With r²SCAN + T-matrix, we obtain for Ti on C's site in 4H-SiC (P63mc) (4H polytype, hexagonal (h) C site, charge +2, Ti relaxed off the site, like an interstitial beside a vacancy) (remark: not checked against measurements; the defect's scattering is probably a little low; a weak resonance can come from the cell's size) a frequency of resonant phonon scattering of 4.9 THz.

With PBEsol (partly with r²SCAN force constants) + T-matrix, we obtain for the Ce_C defect in cubic diamond (carbon) (q = +2) (remark: not checked against measurements; from a small supercell, whose images affect the defect strongly) a frequency of resonant phonon scattering of 4.9 THz.

With r²SCAN + T-matrix, we obtain for indium vacancies in zinc-blende indium arsenide (F-43m, No. 216) (q = -3) (remark: not checked against measurements; the defect's scattering is probably a little low; a weak resonance can come from the cell's size; the host's gap nearly or wholly closes in this functional; a lower structure may have been missed; this charge state may not be the stable one) a frequency of resonant phonon scattering of 2.4 THz.

Calculations on Ta on Si's site in diamond cubic Si (Fd-3m) (charge +1, Ta relaxed off the site) with PBEsol (partly with r²SCAN force constants) + T-matrix (remark: not checked against measurements; from a small supercell, whose images affect the defect strongly) yield a frequency of resonant phonon scattering of 2.1 THz.

Calculations on the Pt_Al defect in wurtzite aluminum nitride (P63mc, No. 186) (neutral charge state, spin magnetic moment 3 μ_B) with PBEsol (partly with r²SCAN force constants) + T-matrix (remark: not checked against measurements; leaves out scattering by the defect's spin or reorientation) yield a frequency of resonant phonon scattering of 2.0 THz.

Calculations on the Ge_Si defect in beta-silicon nitride (charge state q = 0) with PBEsol (partly with r²SCAN force constants) + T-matrix (remark: not checked against measurements; this method makes the pure crystal's conductivity far too high) yield a frequency of resonant phonon scattering of 5.0 THz.

With HSE06 (partly with r²SCAN force constants) + T-matrix, we obtain for the N_P defect in B3 aluminum phosphide (charge state q = 0) (remark: not checked against measurements) a frequency of resonant phonon scattering of 6.5 THz.

Calculations on the Al_i defect in zinc-blende gallium arsenide (F-43m, No. 216) (q = +1) with HSE06 (partly with r²SCAN force constants) + T-matrix (remark: not checked against measurements; the defect's scattering is probably a little low; a weak resonance can come from the cell's size) yield a frequency of resonant phonon scattering of 3.8 THz.

With HSE06 (partly with r²SCAN force constants) + T-matrix, we obtain for interstitial O in BN (F-43m) (charge +1, 1 unpaired electron) (remark: not checked against measurements; the defect's scattering is probably a little low; a weak resonance can come from the cell's size; leaves out scattering by the defect's spin or reorientation; from a small supercell, whose images affect the defect strongly) a frequency of resonant phonon scattering of 10 THz.

Calculations on the P_O defect in periclase (magnesium oxide) (q = -1) with PBEsol (partly with r²SCAN force constants) + T-matrix (remark: not checked against measurements; the defect's scattering is probably a little low; a weak resonance can come from the cell's size) yield a frequency of resonant phonon scattering of 5.5 THz.

Calculations on the As_O defect in corundum-type gallium oxide (q = -1) with r²SCAN + T-matrix (remark: not checked against measurements; the defect's scattering is probably a little low; a weak resonance can come from the cell's size) yield a frequency of resonant phonon scattering of 2.0 THz.

Calculations on W on Al's site in zinc-blende AlAs (F-43m) (charge +1, 2 unpaired electrons) with PBEsol (partly with r²SCAN force constants) + T-matrix (remark: not checked against measurements; the defect's scattering is probably a little low; a weak resonance can come from the cell's size; leaves out scattering by the defect's spin or reorientation) yield a frequency of resonant phonon scattering of 1.7 THz.

With PBEsol (partly with r²SCAN force constants) + T-matrix, we obtain for the As_O defect in alpha-alumina (R-3c, No. 167) (q = +5, off-site relaxation to a geometry resembling As_i + neighboring vacancy) (remark: not checked against measurements; the defect's scattering is probably a little low; a weak resonance can come from the cell's size; rough, as an atom is too loosely held to be harmonic) a frequency of resonant phonon scattering of 1.6 THz.